DFT results

Within ωB97X-D3(BJ), gaseous CF3I (name: trifluoroiodomethane) is found to have a r(C-F) (center to ligand) of 1.332 Å, a C–I distance of 2.130 Å, a θ(F–C–F) of 108 deg and a F–C–I valence angle of 111 deg.